DFT results

Compound; System; Functional; Nearest-neighbor distance averaged over all atoms [Å]; z_max − z_min of the atomic positions [Å]; Substituent–host nearest-neighbor distance in the film [Å]
Sr; thin film exposing the (311) face, ca. 8 Å thick, outermost strontium exchanged for cesium; GGA-PBEsol; 4.112; 9.119; 4.640